Simulation summary

Crystal & Space group & System & Functional & Remark & ²⁵Mg Fermi contact term a$_{iso}$ [MHz] & Anisotropic ²⁵Mg hyperfine coupling constant b (A∥ = a + 2b) [MHz] \\
\hline
MgO & Fm$\bar{3}$m & Ti atom occupying a Mg lattice site paired with a Mg vacancy (TiMg–VMg), charge +2, spin 1, about C2v symmetry, nucleus: Mg with 6 O at 2.06 to 2.13 Å, 2.13 Å from the atom with the most spin & PBEsol on HSE06 geometries & HSE06, which gave the structure, may spread the hole too far; the isotropic part lacks core polarization & 1.73 & 0.08 \\